Calculated properties

An O atom (bonded to 1 Al at 1.74 Å, 1 Ga at 1.85 Å and 1 Zn at 2.01 Å; 4.0 Å from the defect's centre; 1.1 Å into the amorphous InGa3Zn2O8 from the interface) at an O vacancy with added 2 H (charge +4; 1.1 Å into the amorphous Al2O3 from the interface) in a stack of a-Al$_{2}$O$_{3}$ on a-InGa$_{3}$Zn$_{2}$O$_{8}$ was studied in HSE06 ΔSCF (remark: atoms' shifts narrowly missed their lab check; one small model of the interface; includes a wider rearrangement of the stack; atoms move off their sites; the passivant doesn't stay bonded at the defect), where its XPS binding-energy shift of O 1s from the same atom's defect-free value equals 1.16 eV.
The removal of one surface atom as SiF(g) on initially bare Si(100), with buckled dimers (p(2×2)), after adsorbing 1.7 HF per nm² (1.18 nm² cell) was studied in r2SCAN+rVV10 (remark: not checked against measurements; an upper bound), where its removal energy at the easiest site found, with any ligands taken from the surface equals 6.09 eV.
An Ar interstitial defect (Ar$_{i}$) in alpha-Al$_{2}$O$_{3}$ in R$\bar{3}$c was studied in DD-RSH-CAM (remark: the guest may have taken a host atom's site; this charge state isn't settled), where its shortest Ar–Al separation, defect charge +4 equals 2.19 Å and its shortest Ar–Al separation, defect charge +2 equals 2.21 Å.
CHCHCHCHCH adsorbed on Si-terminated PtSi(011) (axes b < a < c) was studied in RPBE//rev-vdW-DF2 (remark: the same calculation in rev-vdW-DF2 missed its lab check), where its E$_{form}$ using CH$_{4}$ gas and H$_{2}$ gas as references equals 6.46 eV.